Within hybrid DFT (HSE06), orthorhombic Mo2RuNi (space group Cmmm, orthorhombic) is found to have a formation enthalpy of 0.10 eV/atom.

Within DFT (LDA), tetragonal Sc4IrAg3 (space group P4/mmm, tetragonal) is found to have a formation enthalpy of -0.50 eV/atom.

Within r2SCAN+rVV10, orthorhombic Sr2IrRuFe2Si4 (space group C222, orthorhombic) is found to have a formation enthalpy of -0.54 eV/atom.

Within DFT (r2SCAN), monoclinic Mg4BeCdTe6 (space group Cm, monoclinic) is found to have a formation enthalpy of -0.86 eV/atom.

Within hybrid DFT (HSE06), rhombohedral Al2CO (space group R-3m, rhombohedral) is found to have a formation enthalpy of -1.36 eV/atom.

Within DFT-PBEsol, rhombohedral ScAuO2 (space group R-3m, rhombohedral) is found to have a formation enthalpy of -2.27 eV/atom.

YNi2In (space group P63/mmc) was studied in DFT (r2SCAN), where its formation enthalpy equals -0.41 eV/atom.

hexagonal Ti3Pt (space group P6_3/mmc, hexagonal) was studied in TM (remark: doubtful: it includes the strain energy of another functional's geometry), where its formation enthalpy equals -0.45 eV/atom.

rhombohedral CaBiO3 (space group R3, rhombohedral) was studied in SevenNet-l3i5+D3(BJ) (machine-learned potential), where its formation enthalpy equals -1.96 eV/atom.

cubic NiPt3Si8 (space group Pm-3m, cubic) was studied in DFT (r2SCAN), where its formation enthalpy equals -0.39 eV/atom.

Within DFT-PBEsol, Rb3Na2I5 (space group Immm) is found to have a formation enthalpy of -1.53 eV/atom.

Within PET-OMAD-S+D3(BJ) (machine-learned potential), orthorhombic BiAs3S6 (space group Pmc2_1, orthorhombic) is found to have a formation enthalpy of -0.30 eV/atom.

monoclinic Hg3S2Se (space group C2/c, monoclinic) was studied in TM (remark: doubtful: it includes the strain energy of another functional's geometry), where its formation enthalpy equals -0.14 eV/atom.

Within DFT-PBEsol, orthorhombic ordered Mo0.5W0.5Ge2 (space group Cmmm, orthorhombic) is found to have a formation enthalpy of -0.14 eV/atom.

Within TM, MgCd3Te4 (space group P3m1) is found to have a formation enthalpy of -0.46 eV/atom.

Within DFT (r2SCAN), orthorhombic YAgS2 (space group Pmm2, orthorhombic) is found to have a formation enthalpy of -1.48 eV/atom.